HSE06+D3(BJ) predicts that a (010) slab of beta-AsLiSe$_2$ (d$_{slab}$ = 5.4 Å) has an ionisation energy of 5.81 eV.

DFT-PBE predicts that N substituting for O in In2CO (P3m1) (1 in 9) has a N(E) within ~0.4 eV of E$_F$ of 0.178 states/eV per atom.

PBE0 predicts that a neutral Te vacancy (VTe) (site 3 of 7) in Bi$_3$GeSbTe$_7$ (P3m1) (36-atom simulation cell) has a theoretical widest band gap in the vicinity of the Fermi level of 1.115 eV and a theoretical E$_{LUMO}$ − E$_{HOMO}$ of 1.115 eV.

DFT-PBE gives a (010) slab of HfN$_2$Zr (C2/m) (d$_{slab}$ = 6.4 Å) a surface energy σ of 2.39 J m-2.